DFT results

| Crystal | Symmetry | Functional | Adsorption energy of whole NH3 in r2SCAN [eV] |
|---|---|---|---|
| ThPb(112) | I4_1/amd | r2SCAN | -0.98 |